DFT results

crystal, space group, system, theory, work function Φ [eV]
(10-1)-oriented C5Ta2Ti4 surface, C2/m, Ta termination above Ti4C5, r²SCAN, 3.8
(112)-oriented Al3AuY surface, I4mm, Al termination above YAl2, r²SCAN, 4.2